DFT results

Calculations on MgH<sub>2</sub> (space group No. 205) (carriers: holes) with a model fitted to full electron-phonon transport (PBEsol, on bands fitted to HSE06's) yield a best power factor with holes, as a mean over directions, by a model fitted to full matrix elements of 3.3 μW/(cm K²).